Computed values

Na2CaPbO4 (space group P2/c); r²SCAN; enthalpy of formation: -1.91 eV atom⁻¹
double perovskite Nd2NiRuO6; r²SCAN; atomic volume: 12.0 Å3/atom
Lu4Cu6S9 (space group P-1, #2); r²SCAN; atomic volume: 18.7 Å3/atom
LuUF6 (space group P21/m, #11); r²SCAN; mass per unit volume: 8.51 g/cm3; formation energy with respect to competing phases: 21 meV per atom; cohesive energy (E_coh): 6.06 eV atom⁻¹